Simulation summary

thermal ALD of CoSi2 on Si-terminated CoSi2(111) from CoCp(CO)2, then SiHCl3, then H2, doses: 10 Pa for 2 s then 100 Pa for 10 s then 100 Pa for 10 s, with 5 s purges by a mean-field microkinetic model on RPBE//rev-vdW-DF2 (worse than guessing on published processes) (remark: this model missed its lab check; growth from the precursor alone may be false; the model has no sink for the precursor's carbon, so any that stays limits growth; saturation is unsure, as dense layers rebuild the surface; no growth of CoSi2; that may be false, as this functional puts deposition too far uphill) → net Co growth per cycle (400 °C) 0.00 atoms/nm², net Si growth per cycle (400 °C) 0.00 atoms/nm²
C vacancy near the interface of SiO2 on 4H-SiC(11-20), 0.8 Å into the 4H-SiC from interface 2, at a site bonded to 1 O + 3 Si by r2SCAN (remark: one site in one model; one charge is only metastable; the defect moves or rebonds away from this site; includes a wider rearrangement of the stack; the same calculation in HSE06 missed its lab check) → transition level above valence band of 4H-SiC (0/-1) 3.31 eV